Simulation summary

Hf3Ti4C2N5 [R3m] was studied in DFT (LDA) (remark: doubtful: it includes the strain energy of another functional's geometry), where its energy of formation equals -2.02 eV/atom.

N_{i} (q = 0) in TaNb6In [Pm-3] (cell size N_atoms = 32) was studied in DFT-r2SCAN, where its density of states within about 0.4 eV of the Fermi level equals 0.825 states/eV per atom.

A K dopant on a Rb site in Rb2Ag2ZrSe2Te2 [C2, no. 5] (1 in 8) was studied in r²SCAN+D3(BJ) (remark: doubtful: it includes the strain energy of another functional's geometry), where its substitution energy equals 0.13 eV.

A (110) slab of Nb2Mo3 [P4/mmm] (film thickness 6.7 Å) was studied in DFT-r2SCAN, where its surface energy equals 2.92 J/m2.

A neutral La vacancy in LaCo2BP [I4mm] (25-atom cell) was studied in DFT-PBEsol, where its density of states within about 0.4 eV of the Fermi level equals 0.596 states/eV per atom.

Within DFT-r2SCAN, a neutral Al vacancy (next to 8 Al, 2 Mo, 1 Ta and 1 Ti) in TiTaMo2Al8 [Imm2] (36-atom cell, from the pure elements) is found to have a defect formation energy of 1.36 eV.

Within DFT-HSE06, a (100) slab of YFe2Ge2 [I4/mmm] (film thickness 3.9 Å) is found to have a computed band gap of 0.00 eV. As measured, bulk YFe2Ge2 (ThCr2Si2 type, I4/mmm) has a band gap of 0 eV (a metal, no gap).

Within DFT-PBEsol, Ga_{Zn} (next to 3 Au, 4 Pt and 5 Zn) in Pt2AuZn6 [C2/m] (substitution level 1/24) is found to have a density of states within about 0.4 eV of the Fermi level of 0.260 states/eV per atom.

Within DFT-PBEsol, MoPtNi4 [F-43m] is found to have a density of states within about 0.4 eV of the Fermi level of 1.000 states/eV per atom.

Within DFT-PBEsol, the (11-20) surface of CsPbTlCl6 [P312] (7.2 Å film) is found to have an ionization energy of 6.99 eV.

Within r²SCAN+D3(BJ), S_{Se} (q = 0) (next to 3 Hf) in HfTaS2Se2 [P3m1] (cell size N_atoms = 24) is found to have a density of states within about 0.4 eV of the Fermi level of 0.338 states/eV per atom.

A (100) slab of ErPd2Si2 [I4/mmm] (film thickness 4.1 Å) was studied in DFT-PBEsol, where its surface energy equals 1.54 J/m2.

Within PET-OMat-S (machine-learned potential), TiV3 [Cmcm] is found to have a volume of 14.4 Å³/atom.

V_{Cd} (q = 0) in Mg2CdSn3O6 [Cm] (cell size N_atoms = 48) was studied in rVV10, where its computed widest gap near the Fermi level equals 1.358 eV and its computed gap between filled and empty levels equals 0.000 eV.

Ir6Zn5Ge [Cmmm] was studied in PET-MAD-S 1.6 (machine-learned potential), where its volume equals 13.5 Å³/atom.

Ta2Cr [I4/mmm] was studied in HISS, where its density of states within about 0.2 eV of the Fermi level equals 0.768 states/eV per atom and its mean Fermi velocity equals 4.661 10⁵ m/s.

A (0001) film of Fe7Ni2 (film thickness ~7 Å, {111}-oriented with respect to the parent cubic axes, Mn in place of the outermost Fe) was studied in HISS, where its work function equals 3.31 eV.

Within DFT-HSE06, Ba2AgO4 [I4/mmm] is found to have a density of states within about 0.2 eV of the Fermi level of 0.066 states/eV per atom.

V_{F} (q = 0) (2-fold site) in PdHF6 [C2/m] (cell size N_atoms = 32) was studied in DFT-r2SCAN, where its density of states within about 0.4 eV of the Fermi level equals 0.525 states/eV per atom.

Within DFT-HSE06, Ni2AlO4 [I4_1/amd] (remark: doubtful: the run may have ended in a false, metastable or unconverged electronic or spin state) is found to have a density of states within about 0.4 eV of the Fermi level of 0.237 states/eV per atom and a largest spin moment on one atom of 1.494 μB.

BaMg5Pt2 [Immm] was studied in DFT-PBEsol, where its lowest optical phonon at the zone centre (negative if imaginary) equals 67.11 cm⁻¹.

A (110) slab of Mg2Sc3Ni2 [Cmmm] (film thickness 10.8 Å) was studied in DFT-HSE06, where its density of states within about 0.2 eV of the Fermi level equals 0.588 states/eV per atom, its spin polarisation near the Fermi level equals 14.86 % and its largest spin moment on one atom equals 0.648 μB.

Within DFT-PBEsol, the (001) surface of VGa2Al8 [P-1] (20.8 Å film) is found to have a density of states within about 0.2 eV of the Fermi level of 0.549 states/eV per atom.

V_{Ta} (q = 0) (site 1 of 2) in Ta2Mo3CrC6 [P3m1] (cell size N_atoms = 48) was studied in DFT-PBEsol, where its density of states within about 0.4 eV of the Fermi level equals 0.401 states/eV per atom.

Within DFT-r2SCAN, Pb2SnSTe2 [P3m1] is found to have a lattice constant a of 4.445 Å and a lattice constant c of 11.05 Å.

The (100) surface of MgNi6In5 [C2/m] (19.6 Å film) was studied in EV93, where its density of states within about 0.2 eV of the Fermi level equals 0.554 states/eV per atom.

Hg substituting for Ag in Mg3La4Ag [P4/mmm] (1 in 4) was studied in DFT (LDA), where its density of states within about 0.4 eV of the Fermi level equals 1.029 states/eV per atom.

V_{C} (q = 0) (3-fold site) in lead squarate [I4_1/amd] (36-atom cell, chemical potentials of the pure elements) was studied in DFT (LDA) (remark: doubtful: it includes the strain energy of another functional's geometry), where its defect formation energy equals 1.56 eV.

Within DFT-HSE06, the (110) surface of SnPo [F-43m] (7.6 Å film) (remark: doubtful: it includes the strain energy of another functional's geometry) is found to have a surface energy of 0.08 J/m2.

V_{W} (q = 0) in WPt6Zn [P4/mmm] (32-atom cell, chemical potentials of the pure elements) was studied in DFT-PBEsol, where its defect formation energy equals 1.16 eV.

Within HSE12, the (110) surface of K2YO6I [Fm-3m] (8.7 Å film) is found to have a computed smallest direct gap of 3.628 eV.

Within MACE-MPA-0 (machine-learned potential), Ca2Pd4AgSb3 [P-4m2] is found to have a shear modulus (Hill average) of 13.57 GPa, a Young's modulus (Hill average) of 38.30 GPa, an elastic constant C11 of 85.38 GPa, an elastic constant C12 of 53.22 GPa, an elastic constant C13 of 74.11 GPa and an elastic constant C33 of 102.4 GPa.